Within r2SCAN, PtGe2 [P-1] is found to have an ε_2 at 3 eV excluding the intraband (Drude) term of 19 and an ε_2 at 5 eV excluding the intraband (Drude) term of 10.

Within r²SCAN+rVV10 shifted to the HSE06 gap, C₈H₁₂CuN₄O₆V₂ [P2₁/c, monoclinic] is found to have a long-wavelength limit of the optical refractive index n_∞ of 1.84, an electronic contribution to the dielectric constant of 3.40, a n(589 nm) of 1.89, a birefringence Δn at long wavelengths of 0.142, a birefringence at 589 nm of 0.163 and an Abbe coefficient of 24.

ordered KHg₀.₅Zn₀.₅Br₃ [R3, rhombohedral] was studied in r²SCAN+rVV10, where its ΔH_f equals -1.20 eV atom⁻¹.

Within r²SCAN+rVV10, Cd₂SiS₄ [I-42m, tetragonal] is found to have an elastic tensor component C11 of 54.4 GPa, an elastic tensor component C12 of 25.6 GPa, an elastic tensor component C13 of 35.3 GPa, an elastic tensor component C33 of 48.4 GPa, an elastic tensor component C44 of 23.1 GPa and an elastic tensor component C66 of 15.7 GPa.

La₆BiAs₃P₂ [C2/m, monoclinic] was studied in HSE06, where its computed band gap equals 0.00 eV.

Y₁₀PtAl₃ [P6₃/mmc, hexagonal] was studied in r2SCAN, where its average Bader volume per Y atom equals 23.0 Å^3, its average Bader volume per Pt atom equals 39.1 Å^3 and its average Bader volume per Al atom equals 38.2 Å^3.

YTaPt₆ [P4/mmm, tetragonal] was studied in r2SCAN, where its zz component of the Y electric-field-gradient tensor in its principal axis system equals 1.48 ×10²¹ V/m², its (V_xx − V_yy)/V_zz at the Y site equals 0.00, its zz component of the Ta electric-field-gradient tensor in its principal axis system equals -3.87 ×10²¹ V/m², its (V_xx − V_yy)/V_zz at the Ta site equals 0.00, its Ta NQCC (absolute value) equals 297 MHz and its highest nuclear quadrupole resonance frequency of tantalum equals 63.6 MHz.

Within r²SCAN+rVV10, RbTaOBr₂Cl₂ [C2, monoclinic] is found to have a volume of 26.8 Å3/atom.

hexagonal BaVS₃ [P6₃/mmc, hexagonal] was studied in r2SCAN, where its zz component of the Ba electric-field-gradient tensor in its principal axis system equals 6.14 ×10²¹ V/m², its (V_xx − V_yy)/V_zz at the Ba site equals 0.00, its Ba NQCC (absolute value) equals 35.0 MHz, its highest nuclear quadrupole resonance frequency of barium equals 17.5 MHz, its zz component of the V electric-field-gradient tensor in its principal axis system equals -1.16 ×10²¹ V/m² and its (V_xx − V_yy)/V_zz at the V site equals 0.00.

CsCr₃F₉ [P6/mmm, hexagonal] was studied in r²SCAN+U, where its Cr NQCC (absolute value) equals 17.6 MHz and its highest nuclear quadrupole resonance frequency of chromium equals 8.83 MHz.

Within r2SCAN, Fe4Ru8Ga3Ge [R-3m] is found to have a shear modulus G of 121 GPa, a Young modulus of 310 GPa, a Poisson's ratio of 0.28, a crystal density of 10.3 g/cm³, a bulk modulus B of 239 GPa and a universal anisotropy index A^U of 0.28.

Within r2SCAN, SrNi₃B [Imma, orthorhombic] is found to have a ρλ figure of merit along the worst transport axis of 23.6 ×10⁻¹⁶ Ω m².

Cs₂Mg₃SnAs₄ [Cm, monoclinic] was studied in r²SCAN+rVV10, where its centroid of the occupied As 4s PDOS (E_VBM = 0) equals -9.97 eV, its As 4p electron count per atom (filled states) equals 4.5 and its centroid of the occupied As 4p PDOS (E_VBM = 0) equals -1.72 eV.

Ag3Mg2F7 [I4/mmm] was studied in r²SCAN shifted to the HSE06 gap, where its refractive index perpendicular to the c axis at 589 nm equals 1.63 and its index of refraction along c at a wavelength of 589 nm equals 1.61.

Within r²SCAN+rVV10, C₄H₄O₄N₂ [P2₁/c, monoclinic] is found to have a shortest C–H distance of 1.08 Å and a shortest O–N distance of 1.23 Å.

Rb₄Zr₃Te₁₆ [C2/c, monoclinic] was studied in r²SCAN+rVV10, where its hull distance equals 0.0 meV atom⁻¹, its E_coh equals 3.51 eV atom⁻¹, its crystal density equals 5.34 g/cm³ and its DFT+SOC formation energy equals -0.834 eV atom⁻¹.

Hf₂ZrNi₄As₄ [Pm, monoclinic] was studied in r2SCAN, where its volume equals 15.9 Å3/atom.

ScHfRuRh [F-43m, cubic] was studied in r2SCAN, where its unscreened intraband plasma energy equals 3.72 eV, its lowest-energy plasmon equals 12.11 eV, its localized surface plasmon resonance quality factor −ε_1/ε_2 at 633 nm equals 0.10, its solar absorptance of an opaque sample equals 44 %, its fraction of daylight transmitted by a 10-nm-thick film equals 33 % and its mean imaginary dielectric constant ε₂ due to interband transitions at wavelengths of 800 to 2500 nm equals 45.

Sr₂Ca₂Pd₃ [C2/m, monoclinic] was studied in r2SCAN, where its volume-normalised absorption cross-section of a small spherical particle in water over 400–700 nm equals 32 μm²/μm³ and its volume-normalised absorption cross-section of a small spherical particle in water over 700–1350 nm equals 8.2 μm²/μm³.

Within r2SCAN, BaZn₂In₂ [P4/nmm, tetragonal] is found to have a wavelength of the dip in R(λ) of 520 nm and a reflectance at the dip of 52 %.

Tl₃WI₂Br₆ [P-1, triclinic] was studied in r²SCAN+U+rVV10, where its hull distance equals 115 meV atom⁻¹ and its crystal density equals 5.98 g/cm³.

IrZnSn₄ [C2/m, monoclinic] was studied in r2SCAN, where its shortest Ir–Sn distance equals 2.81 Å, its shortest Ir–Zn distance equals 2.83 Å and its shortest Zn–Sn distance equals 2.84 Å.

Within r2SCAN, AgAu₄Zn₃ [I4/mmm, tetragonal] is found to have a shortest Au–Zn distance of 2.70 Å and a shortest Ag–Au distance of 2.85 Å.

Pt2GaSi [Pmmn] was studied in r2SCAN, where its ε_2 at 3 eV excluding the intraband (Drude) term equals 9.0 and its ε_2 at 5 eV excluding the intraband (Drude) term equals 8.6.